Simulation summary

* bare Ru(0001) against SiOCH (modelled by methylated amorphous SiO2 with 2.8 Si-CH3 and 1.4 OH per nm²), initial uptake of (1,3-cyclohexadiene)(p-cymene)ruthenium after the inhibitor (dimethylamino)trimethylsilane (100 Pa; a full layer wherever it stays), precursor at 10 Pa: transition-state theory on optB88-vdW//r2SCAN+rVV10 (no better than guessing on published processes) (remark: r2SCAN+rVV10 missed its lab check on sticking probabilities; first steps on ideal surfaces, not a film's selectivity; one patch of a glass that a learned potential made; the slab may have a lower form; this approach missed its lab check on selectivity; uptake on Ru(0001) is rough; uptake on SiOCH is rough) log10[uptake rate on Ru(0001) / uptake rate on SiOCH] at 150 °C -3.2